Calculated properties

| Crystal | Symmetry | Theory | Debye temperature (elastic) [K] |
|---|---|---|---|
| InAl3N2As2 | P3m1 | DFT-PBEsol | 377.5 |
| Sc2TaB2 | C2/c | DFT (r2SCAN) | 404.4 |
| Hf2PdSi2 | C2/m | DFT-PBEsol | 372.7 |
| Mg8Au3Sn2 | Cmmm | DFT-PBEsol | 249.5 |
| PtAu | P4/mmm | DFT-PBEsol | 190.9 |
| Sc3InSi4O14 | R-3m | SevenNet-0 (machine-learned potential) | 815.4 |
| KGaSe2 | C2/c | DFT-PBEsol | 162.0 |
| Ga6NP4As | R3 | PET-OMAD-S (machine-learned potential) | 400.0 |
| Sc4TiO4Se4 | C2/m | DFT-PBEsol | 389.4 |
| ZrAsS | Immm | DFT-PBEsol | 435.3 |
| Pt7Zn2 | P-31m | hybrid DFT (HSE06) | 271.6 |
| IrNi6Ag5 | Immm | PET-OMat-S (machine-learned potential) | 300.0 |
| Hg3PbTe4 | Pm-3m | PET-OMat-S (machine-learned potential) | 134.9 |
| Fe2Pd6CuAg | Cm | PET-OMat-S (machine-learned potential) | 266.2 |
| PdPt3Ge2 | Pmc21 | DFT (r2SCAN) | 212.6 |
| WCoNi2 | I4/mmm | DFT-PBEsol | 455.1 |
| BaSr3PBr5 | Imm2 | MACE-MPA-0+D3(BJ) (machine-learned potential) | 201.4 |
| Y3Zn | Cmmm | hybrid DFT (HSE06) | 270.8 |
| In5P4Sb | Imm2 | MACE-MPA-0 (machine-learned potential) | 246.0 |
| MgPd6Zn5 | Cmmm | DFT-PBEsol | 340.4 |
| YScN2 | Pmmm | DFT (r2SCAN) | 730.3 |
| HfNb2WSi2 | Fmm2 | DFT-PBEsol | 423.0 |
| ordered Mg0.25Hg0.5Zn0.25Se | I-42m | DFT (r2SCAN) | 186.3 |
| CsRb2Ag3As2 | R-3m | PET-MAD-S 1.6+D3(BJ) (machine-learned potential) | 155.3 |